Simulation summary

| Compound | Space group | System | Functional | Remark | Result |
|---|---|---|---|---|---|
| tetragonal F₄Tl₂Zn | I4/mmm | (100)-oriented surface, 4.1 Å thick | HSE06 | - | computed lowest direct band-gap energy E_dir 5.773 eV |
| monoclinic arsenic(III) telluride | - | Te-site Re (site 1 of 3), 1-in-18 replacement | r2SCAN+rVV10 | - | doped-site bond distance d_avg, averaged over the 3 nearest neighbours 2.401 Å; volumetric strain based on volume per atom -4.768 % |
| rhombohedral AlAsGa₆P₆ | R3m | neutral Ga monovacancy (site 4 of 6), 42-site supercell, all Δμ = 0 relative to the elemental phases | r2SCAN+rVV10 | doubtful | formation energy 3.6 eV |
| monoclinic MgPt₂Si₂ | C2/m | (010)-oriented surface, 10.3 Å thick | r2SCAN+SOC | doubtful: it includes the strain energy of another functional's geometry | surface energy γ 2.1 J m⁻² |
| tetragonal Ga₃N₂P | I-4m2 | neutral Ga monovacancy (next to 4 N), 30-site supercell, all Δμ = 0 relative to the elemental phases | PBEsol+D3(BJ) | doubtful: it includes the strain energy of another functional's geometry | formation energy 5.5 eV |
| Mg6Pt5Ag | P2/m | (001) surface, 6.8 Å film | r2SCAN+D3(BJ) | - | vacuum work function 4.3 eV |
| triclinic CuLi₅O₄ | P-1 | (100)-oriented surface, 6.6 Å thick | r²SCAN | - | VBM depth below vacuum 4.4 eV |
| orthorhombic Ga₂In₃PSb₄ | Imm2 | - | PET-OMAD-S (machine-learned potential) | - | arithmetic mean of the Voigt and Reuss shear moduli 22.47 GPa; polycrystalline Young's modulus (Hill) 58.24 GPa; isotropic Poisson ratio (VRH) 0.296; Vickers hardness (empirical model) 3.393 GPa; aggregate compressional wave velocity VP 3.747 km/s; vt (polycrystal) 2.017 km/s |
| GeTaO3 | C2 | - | PBEsol | - | frequency of the highest optical mode at Γ in the computed cell 783.9 cm⁻¹ |
| tetragonal Rh₄SbZn₃ | I4/mmm | Sb-site Pb, 1-in-4 replacement | SevenNet-l3i5 (machine-learned potential) | - | energy of substitution 0.9 eV |
| Mo2Al | P-3m1 | neutral Mo vacancy, 27-atom cell, Al-rich | LDA | doubtful: it includes the strain energy of another functional's geometry | formation energy 2.3 eV |
| cubic CoH₆LaSr | F-43m | neutral La monovacancy, supercell of 36 atoms | HSE06 | - | near-Fermi-level density of states (DOS, window half-width ≈ 0.4 eV) 0.091 states/eV per atom; spin polarization around the Fermi energy 99.97 %; largest local spin magnetic moment μ_spin 0.952 Bohr magnetons |
| tetragonal Sr₃YZn₄ | P4/mmm | (110)-oriented surface, 5.3 Å thick | HSE06 | doubtful: it includes the strain energy of another functional's geometry | surface energy γ 0.6 J m⁻² |
| tetragonal InLaSc | P4/nmm | (100)-oriented surface, 9.4 Å thick | HSE06 | doubtful: it includes the strain energy of another functional's geometry | surface energy γ 1.1 J m⁻² |
| trigonal sodium sulphite (Na₂SO₃) | P-3 | neutral S monovacancy, 36-site supercell, all Δμ = 0 relative to the elemental phases | HSE06 | doubtful: it includes the strain energy of another functional's geometry | formation energy 10.7 eV |
| monoclinic Co₂Hf₂In₅Zr₂ | P2/m | neutral Zr monovacancy, supercell of 33 atoms | r²SCAN | - | maximum displacement of a host atom from its unrelaxed position 0.202 Å |
| trigonal Mg₃Nb₆O₁₁ | P-3m1 | Mg-site Li (4-fold site), 1-in-9 replacement | MACE-MPA-0 (machine-learned potential) | - | energy of substitution 0.6 eV |
| tetragonal MnMoTa₂ | P4/mmm | - | PBEsol+SOC | - | near-Fermi-level density of states (DOS, window half-width ≈ 0.2 eV) 0.687 states/eV per atom |
| tetragonal CaS₄Sr₃ | P4/mmm | - | HSE06 | - | computed lowest direct band-gap energy E_dir 3.437 eV |
| orthorhombic CdMgS₂ | Pmc2₁ | (010)-oriented surface, 14.1 Å thick | HISS | - | computed lowest direct band-gap energy E_dir 3.782 eV |
| orthorhombic CuK₂NbSe₄ | Fddd | (010)-oriented surface, 10.0 Å thick | PBEsol | - | VBM depth below vacuum 4.6 eV |
| Mg2IrZn2 | C2/c | In substituting for Zn, 1 in 12 | HSE06 | doubtful: it includes the strain energy of another functional's geometry | energy of substitution 0.3 eV |
| Li12Bi3Sb | Imm2 | - | r²SCAN | - | enthalpy of mixing ΔH_mix from the P63/mmc end members Li₃Bi and Li₃Sb 0.898 meV per atom |
| monoclinic Ba₂HIO | C2/m | (100)-oriented surface, 6.1 Å thick | r²SCAN | - | conduction band minimum below the vacuum level 1.7 eV |